DFT results

stannite-type copper cobalt germanium sulfide
functional: WC
remark: not the ground state; doubtful: the moment doesn't fit the electron count, so bands are partly filled on this k-mesh
largest spin moment on one atom: 2.020 μB